| Formula | Space group | Theory | Result |
|---|---|---|---|
| Cs<sub>2</sub>PdF<sub>6</sub> | Fm-3m | r2SCAN | calculated least direct gap 2.89 eV |
| Ag<sub>6</sub>Ga | R-3m | r2SCAN | calculated band gap 0.0 eV |
| K<sub>2</sub>ZrTe<sub>3</sub>O<sub>12</sub> | R-3m | r2SCAN | volume 15 Å³ per atom |
| FePt<sub>12</sub>Ga<sub>3</sub> | P4/mmm | r2SCAN | electrons per atom (filled shells, Fe 3d) 6.3; band centre from the Fermi level (filled shells, Fe 3d) -4.17 eV; electrons per atom (filled shells, Pt 5d) 8.9; band centre from the Fermi level (filled shells, Pt 5d) -3.51 eV; electrons per atom (filled shells, Ga 4s) 1.3; band centre from the Fermi level (filled shells, Ga 4s) -6.78 eV |
| Sr2GdCu2RuO8 | P4/mbm | r2SCAN | magnetisation 0.20 T; spin polarisation at Fermi level -14 % |
| ScIrGa2 | P21/m | r2SCAN | reflectance (450 nm) 47 %; reflectance (550 nm) 50 %; reflectance (633 nm) 59 %; reflectance (650 nm) 59 % |
| Sc5BiSb4 | Immm | r2SCAN+rVV10 | states at Fermi level with spin-orbit coupling 0.15 per eV per atom |
| Ti<sub>3</sub>Mn<sub>3</sub>SiAs<sub>2</sub> | P-62m | r2SCAN | mean interband ε2 from 800 to 2500 nm 31 |
| Sr<sub>4</sub>Au<sub>3</sub>Zn | Pmm2 | r2SCAN | resistivity times mean free path along worst axis 33.3 ×10⁻¹⁶ Ω m² |
| SrCa<sub>2</sub>Ni | C2/m | r2SCAN | elastic constant (C46) 2.4 GPa |
| InGaS<sub>3</sub> | P6<sub>1</sub> | r2SCAN | electron density of states mass 0.26 m_e; effective density of conduction states at 300 K 3.4e+18 per cm³; distance to the next conduction band 0.38 eV; hole mass 3.6 m_e; hole density of states mass 8.1 m_e; effective density of valence states at 300 K 5.8e+20 per cm³ |
| Cs<sub>3</sub>Hg<sub>2</sub>Br<sub>5</sub>Cl<sub>2</sub> | I4/mmm | r2SCAN+rVV10 | field gradient Vzz (Cl) 11.0 ×10²¹ V/m²; field gradient's asymmetry (Cl) 0.00; quadrupole coupling size (Cl) 21.8 MHz; highest NQR line (Cl) 10.9 MHz |
| RbCrW2O8 | P-3m1 | r2SCAN+U | distance to the next valence band of its spin 0.05 eV |
| C<sub>14</sub>H<sub>18</sub>Cl<sub>2</sub>N<sub>2</sub>O<sub>2</sub>Ti | Cc | r2SCAN+rVV10 | mean electron effective mass 20.00 electron masses |
| KCeGeS<sub>4</sub> | P2<sub>1</sub> | r2SCAN+rVV10 | field gradient Vzz (K) 0.83 ×10²¹ V/m²; field gradient's asymmetry (K) 0.23; quadrupole coupling size (K) 1.21 MHz; highest NQR line (K) 0.611 MHz; field gradient Vzz (Ge) -2.81 ×10²¹ V/m²; field gradient's asymmetry (Ge) 0.56 |
| BaTi<sub>2</sub>(P<sub>2</sub>O<sub>7</sub>)<sub>2</sub> | C2/c | r2SCAN+U | mean electron effective mass 6.30 electron masses |